First-principles data

Crystal, Symmetry, Method, Volume [Å³/atom]
trigonal Au5In2Sb2, P-3m1, PBEsol, 21.9